Simulation summary

- Sr-Cu-Zn compound SrCu$_{9}$Zn$_{4}$ [I4/mcm]: r²SCAN resistivity ρ at 300 K 11 μΩ·cm
- magnesium aluminum boride MgAlB$_{4}$ [P6/mmm]: r²SCAN resistivity ρ at 300 K 4 μΩ·cm
- LiZr$_{2}$ON$_{2}$ [I4/mmm]: GGA-PBEsol resistivity ρ at 300 K 25 μΩ·cm
- lanthanum nickel germanide LaNiGe$_{3}$ [I4mm]: r²SCAN resistivity ρ at 300 K 15 μΩ·cm
- Nd-Zn compound NdZn$_{4}$ [Cmcm]: r²SCAN resistivity ρ at 300 K 30 μΩ·cm
- CaGaN [P4/nmm]: r²SCAN resistivity ρ at 300 K 14 μΩ·cm
- Mo-Zn compound MoZn$_{2}$ [P6$_{3}$/mmc]: r²SCAN resistivity ρ at 300 K 45 μΩ·cm
- zirconium niobium carbide ZrNb$_{2}$C$_{3}$ [P$\bar{3}$m1]: r²SCAN resistivity ρ at 300 K 43 μΩ·cm
- Li2PtSb [F-43m]: r²SCAN resistivity ρ at 300 K 17 μΩ·cm
- hafnium beryllium carbide HfBeC [P6$_{3}$/mmc]: r²SCAN resistivity ρ at 300 K 7 μΩ·cm
- ScNiGa2 [Cmcm]: r²SCAN resistivity ρ at 300 K 20 μΩ·cm
- Sc$_{3}$SiSe$_{2}$ [C2/m]: r²SCAN resistivity ρ at 300 K 20 μΩ·cm
- magnesium hafnium boride Mg$_{2}$HfB$_{6}$ [P6/mmm]: r²SCAN resistivity ρ at 300 K 11 μΩ·cm
- ScZr$_{2}$B$_{2}$N$_{2}$ [R$\bar{3}$m]: GGA-PBEsol resistivity ρ at 300 K 12 μΩ·cm
- scandium magnesium boride ScMgB$_{4}$ [P6/mmm]: r²SCAN resistivity ρ at 300 K 11 μΩ·cm
- yttrium scandium oxide YSc$_{2}$O$_{4}$ [Cmcm]: r²SCAN resistivity ρ at 300 K 55 μΩ·cm